Simulation summary

- NaAgSe2 [C2/m, No. 12]: r2SCAN+rVV10 enthalpy of formation -0.47 eV per atom
- BeZn2SiAsPSe2 [Pmm2]: r2SCAN enthalpy of formation -0.57 eV per atom
- Mg2Zr7O16 [P-1]: r2SCAN enthalpy of formation -3.56 eV per atom
- Nb2V5Cd7 [P4/mmm, No. 123]: r2SCAN enthalpy of formation 0.06 eV per atom
- CuAlSi2As4 [I-4]: r2SCAN enthalpy of formation -0.24 eV per atom
- GeSiTe3 [C2, No. 5]: HSE06 enthalpy of formation -0.09 eV per atom
- LuTh2Si6C2N9 [P4bm, No. 100]: r2SCAN enthalpy of formation -1.25 eV per atom
- BaSrCu2As2 [P-3m1, No. 164]: r2SCAN enthalpy of formation -0.92 eV per atom